Calculated properties

Crystal & Space group & Case & Method & Remark & Electron affinity (EA) [eV] & experiment \\
\hline
ScGa2Al3N6 & C2/m, monoclinic & (0 1 0)-oriented surface, 13.4 Å film & PBE & - & 4.46 & - \\
ordered Ag2Se0.5Te0.5 & Pc, monoclinic & (0 1 0)-oriented surface, 4.3 Å film & PBEsol+D3(BJ) & - & 3.72 & - \\
ordered Al0.5Ga0.5Te & - & nanosheet & r2SCAN & - & 3.53 & - \\
GaAs (gallium monoarsenide) & - & (1 1 0)-oriented surface, 10.0 Å film & PBEsol+D3 & - & 4.05 & electron affinity 4.07 eV (single crystal, (110) face, photoelectric threshold minus gap) \\
AlGa2PAs2 & Imm2, orthorhombic & (1 0 0)-oriented surface, 8.0 Å film & revPBE & - & 3.94 & - \\
ordered Al0.5Ga0.5Cl3 & C2, monoclinic & nanosheet, 1 layer & PBE+D3(BJ) & - & 3.93 & - \\
ordered W0.5Mo0.5O3 & Pm, monoclinic & nanosheet, 2 layers & LDA & doubtful & 7.20 & - \\
wurtzite aluminium arsenide & - & (10-10)-oriented surface, 3.5 Å film & r2SCAN+D3(BJ) & - & 3.05 & AlAs (F-43m): electron affinity 3.5 eV (approximate value) \\
ScPO4 & I-4 & (100) surface, 14.3 Å film & PBE & - & 4.08 & - \\
PbFCl-type BaFI & - & (1 0 0)-oriented surface, 11.5 Å film & PBEsol & - & 1.49 & - \\
In3GaSe4 & - & sheet & AM05 & doubtful & 4.43 & - \\
MgSiN2 (magnesium silicon nitride) & P3m1, trigonal & (11-20)-oriented surface, 9.3 Å film & HSE06@PBE & - & 2.66 & - \\